When the GeSi2N4 (010) surface (space group P21/m) (4.4 Å thick film) is calculated with PBE+D3(BJ) (remark: doubtful: it includes the strain energy of another functional's geometry), the surface energy is 2.8 J/m².
We ran MACE-MPA-0 (machine-learned potential) on the Ta2NbGe3Si3 (001) surface (space group C2) (6.7 Å thick film) and found that its surface energy is 1.6 J/m².
When the Mg3Zn2O5 (100) surface (space group C2/m) (13.1 Å thick film) is calculated with rigid-ion Morse (force field), the surface energy is 2.8 J/m².
When the MgZnSe2 (11-20) surface (space group P3m1) (6.1 Å thick film) is calculated with DFT (PBE) (remark: doubtful: it includes the strain energy of another functional's geometry), the surface energy is 0.3 J/m².